Calculated properties

Within r²SCAN+U, Na3Ni2RuO6 [C2/m, No. 12] is found to have a conduction-band density-of-states effective mass of 4.2 m_0, an effective density of states in the conduction band at room temperature of 2.1e+20 cm⁻³, an energy difference from the first conduction band to the next with the same spin of 0.47 eV, a mh* of 2.1 m_0, a density of states effective mass of holes of 4.9 m_0 and a 300 K effective density of valence-band states NV of 2.8e+20 cm⁻³.
Ba2PuO2(AsO4)2 [C2/m, No. 12] was studied in DFT (r2SCAN), where its NN As–O separation equals 1.66 angstrom, its NN Pu–O separation equals 1.75 angstrom and its NN Ba–O separation equals 2.63 angstrom.
Within DFT (r2SCAN), YCu2Ga5 [Immm, No. 71] is found to have an Y 4d orbital occupancy per atom of 2.1, an occupied Y 4d band center relative to the Fermi level of -2.79 eV, a Cu 3d orbital occupancy per atom of 9.7, an occupied Cu 3d band center relative to the Fermi level of -4.17 eV, a Ga 4s orbital occupancy per atom of 1.1 and an occupied Ga 4s band center relative to the Fermi level of -6.89 eV.
TlEu(SO4)2 [P2/c] was studied in DFT (r2SCAN), where its 300 K effective density of valence-band states NV equals 8e+20 cm⁻³, its splitting between the top valence band and the next same-spin band equals 0.00 eV and its magnitude of the VBM offset between spin channels equals 0.18 eV.
PbZnNiO4 [Imma, No. 74] was studied in r²SCAN+U, where its Ni 3d orbital occupancy per atom equals 8.2, its Ni 3d-band center vs. VBM (occupied states) equals -2.68 eV, its O 2p orbital occupancy per atom equals 5.1 and its O 2p-band center vs. VBM (occupied states) equals -2.99 eV.
Within DFT (r2SCAN), Mg2IrAu [P4/mmm, No. 123] is found to have an average partial charge on magnesium by Bader partitioning of 1.62 e, an average partial charge on iridium by Bader partitioning of -1.87 e and an average partial charge on gold by Bader partitioning of -1.37 e.
Within DFT (r2SCAN), HfWB2 [Amm2, No. 38] is found to have an unscreened intraband plasma energy of 3.37 eV, an unscreened plasma energy (minimum over polarisation directions) of 2.82 eV, a lowest plasmon frequency of 22.84 eV, a total solar absorptance of an opaque surface of 44 %, a daylight transmission at 10 nm thickness of 22 % and an energy width ΔE of the hyperbolic window of 0.00 eV.
Within r²SCAN+rVV10, Ba2ScPaS6 [P2_1/c, No. 14] is found to have a magnitude of the Sc quadrupole coupling constant of 1.94 MHz, a highest pure quadrupole resonance frequency of scandium of 0.414 MHz, a principal EFG component Vzz at the Pa site of 1.81 ×10²¹ V/m² and a protactinium electric field gradient (EFG) asymmetry parameter of 0.96.
MnPdPt2 [P4/mmm] was studied in DFT (r2SCAN), where its NN Mn–Pd separation equals 2.76 angstrom and its closest Pt–Pt contact distance equals 2.76 angstrom.
BaLa2Cu6 [P6/mmm] was studied in DFT (r2SCAN), where its ρλ figure of merit along the worst transport axis equals 19.0 ×10⁻¹⁶ Ω m².
C6H7BrClN [P-1, No. 2] was studied in r²SCAN+rVV10, where its Bader volume averaged over C sites equals 10.8 Å3, its Bader volume averaged over H sites equals 4.8 Å3, its Bader volume averaged over N sites equals 12.7 Å3, its Bader volume averaged over Br sites equals 39.5 Å3 and its Bader volume averaged over Cl sites equals 28.3 Å3.
Cs3Pb2PaO6 [P-3m1, No. 164] was studied in hybrid DFT (HSE06), where its calculated minimum direct band gap equals 3.72 eV, its calculated fundamental gap including spin–orbit effects equals 3.63 eV and its calculated minimum direct band gap with spin-orbit coupling equals 3.65 eV.
C14H14CoN8O2 [P21/c] was studied in r²SCAN+rVV10, where its average partial charge on cobalt by Bader partitioning equals 1.37 e, its average partial charge on carbon by Bader partitioning equals 0.28 e, its average partial charge on oxygen by Bader partitioning equals -1.19 e, its average partial charge on nitrogen by Bader partitioning equals -0.52 e and its average partial charge on hydrogen by Bader partitioning equals 0.08 e.
Within r²SCAN+U, Li2FeO3 [C2, No. 5] is found to have a splitting between the top valence band and the next same-spin band of 0.00 eV.
K3ScP2 [Ibam] was studied in r²SCAN+rVV10, where its energy above hull (E_hull) equals 0.0 meV/atom, its E_coh per atom equals 3.18 eV/atom and its calculated density equals 1.99 g cm⁻³.
K3NaFeCl6 [C2/m, No. 12] was studied in r²SCAN+U+rVV10, where its average iron spin moment with its induced spin polarisation included equals 4 μ_B.